DFT results

monoclinic InGa3Al2N6 (No. 8); HISS+SOC; calculated smallest direct gap 3.794 eV; hole mass (harmonic mean over directions) 0.606 m_e
tetragonal W8Hg (No. 139), +2.4% uniaxial deformation along [001]; SG4; calculated band gap 0.00 eV
monoclinic Ge2TeS2 (No. 9); PBEsol; static permittivity 12.0
ZnAlAsSe (R3m); MVS; calculated band gap 2.74 eV
cubic TiMnRhPb (No. 216); HSEsol; longitudinal speed of sound in a polycrystal 5.456 km/s; transverse speed of sound in a polycrystal 3.020 km/s; elastic Debye temperature 407.4 K
monoclinic Cd3SSe2 (No. 12); r²SCAN; volume 22.1 Å³ per atom
Ag2HgGeTe4 (I-4), -0.75% biaxial strain in the (001) plane; PBEsol; lowest optical phonon at the zone centre (negative if imaginary) 23.39 cm⁻¹
trigonal Ge3Si2C (No. 156), +2.4% (11-20) biaxial strain; PBEsol; density of states within about 0.2 eV of the Fermi level 0.103 states/eV per atom; energy relative to the unstrained cell 12.84 meV/atom; mean in-plane stress, positive in tension 4.549 GPa